orthorhombic InAl4P4As (space group Imm2, no. 44) | MS1 (remark: doubtful: it includes the strain energy of another functional's geometry) | ΔE_f -0.63 eV/atom
AgInSe2O8 (space group C2/m) | PBEsol | ΔE_f -0.78 eV/atom
monoclinic Rh6CrReAs8 (space group Cm, no. 8) | HSE06 (remark: doubtful: it includes the strain energy of another functional's geometry) | ΔE_f -0.55 eV/atom
orthorhombic Sr2HfS4 (space group Pbam, no. 55) | rev-vdW-DF2 (remark: doubtful: it includes the strain energy of another functional's geometry) | ΔE_f -2.13 eV/atom